DFT results

[r2SCAN molecular dynamics] Sb₂Te₃ (antimony telluride), Te recoil, tetradymite structure, PKA bonded to 6 Sb, 140-atom supercell at 0 K, r2SCAN+rVV10 lattice constants, recoil direction [0.66 -1 0.34 -0.02], 48° off the nearest bond direction, impact parameter 0.9 Å to the Te atom 4.2 Å ahead, single trajectory at a PKA energy of 15.7 eV: PKA kinetic energy at t = 883.52 fs = 0.03 eV, PKA kinetic energy at t = 1326.02 fs = 0.06 eV
[r2SCAN meta-GGA] β-silicon carbide, B–B complex (B_{Si}–B_{C}), 3C polytype, charge 0, C3v symmetry, local vibrational mode: the only one, mostly of atoms other than the defect's B and B, 2-fold degenerate, in a phonon gap (remark: its lab check passed, but had no case like this): harm. freq. = 671 cm^-1, wavenumber ν̃ in the harmonic approximation from the smaller displacement set of the XC functional comparison = 673 cm^-1, ω_harm (¹¹B → ¹⁰B at both defect B atoms) = 674 cm^-1
[DFT-LDA] rutile TiO₂ with 4 Ti replaced by Zn and 8 by Ta in a supercell of 12 formula units, stress-free P42/mnm cell, most stable ordering found, in the frame of the ideal rutile cell with a ≤ b (remark: the same calculation in PBEsol on the r2SCAN+rVV10 structure missed its lab check): ε_∞ along a = 5.57, high-frequency relative permittivity ε_∞ in the b direction = 5.57, high-frequency relative permittivity parallel to the c axis = 5.97
[ωB97X-D3(BJ)] transition state of the gas-phase reaction MoO2(acac)2 + SiH3NHSiH3 → MoO(N(SiH3)2)(acac)2(OH), singlet path; second reactant: a molecular model of an imide bridge; surface modeled: silicon nitride; acac: acetylacetonate: magnitude of the imaginary wavenumber = 1444 cm^-1, Hirshfeld group charge Q of the atoms originating from the first reactant = 0.15 e
[ωB97M-V/SMD//B3LYP-D4] transition state in the aqueous oxidation of the Si-H bond of SiH(GeH3)2-H (a cluster model of SiGe) by peracetic acid with HF, 3 further explicit waters, etchant at 1 mol/L, its parts already together, one-step oxidation; at this point: Si-O forms, H-O forms, Si-H breaks, O-O breaks and 4 H transfers: Si–H(leaving group) Wiberg bond index = 0.65, partial charge on the central Si from IAO population analysis = 0.59 e, partial charge on the leaving hydrogen from intrinsic atomic orbital analysis = -0.11 e, Si-O Wiberg bond order (forming bond) = 0.45
[r2SCAN meta-GGA] In-Ga-Zn oxide (amorphous, 2:3:1 metal atomic ratio), In atom (neighbours O at 2.08, 2.11, 2.13, 2.25, 2.31 and 2.35 Å; nearest metal Ga at 3.00 Å; 6.2 Å from the defect) at an O vacancy holding one H (charge 0; as H on metal; the missing O was bonded to 1 In, 2 Ga and 1 Zn; nearest metals Ga at 1.8 Å, Ga at 2.2 Å, In at 2.4 Å, Zn at 2.9 Å and Ga at 3.6 Å) (remark: a learned potential made the glass; it may ionize in a larger cell; this form is never the stable one in HSE06): l = 0 component of the spin population in the atom's PAW augmentation sphere = 0.004 electrons, atomic p spin population (PAW sphere) = 0.001 electrons, d component of the site-projected spin magnetisation (PAW sphere) = 0.000 electrons
[harmonic transition-state theory on rev-vdW-DF2] reaction MoO2(acac)2* + O* → MoO2(acac)* + CH3C(O)2CHC(CH3)O* on Mo(111), acac: acetylacetonate (remark: this method missed its lab check on barriers; the saddle is only one stage's, and another may be higher; the barrier may be too low, as DFT didn't follow the whole path; DFT didn't follow the whole path): log10 of the forward rate constant in site⁻¹ s⁻¹ at 200 °C and unit coverages = -2.1, log10 of the forward rate constant in site⁻¹ s⁻¹ at 300 °C and unit coverages = 0.5, log10 of the forward rate constant in site⁻¹ s⁻¹ at 400 °C and unit coverages = 2.3
[r2SCAN-D4/SMD//B3LYP-D4] SiH₂(OH)-H + CH3CO3H reaction (Si–H oxidation, aqueous), stepwise oxidation mechanism, 3 additional explicit waters, etchant concentration 1 mol/L (remark: this method missed its lab check): Gibbs free energy barrier at 25 °C (largest rise from the reactants or any preceding minimum) = 53.0 kJ/mol, log10(k_Eyring/s⁻¹) per bond at 25 °C with 1 mol/L etchant = 3.5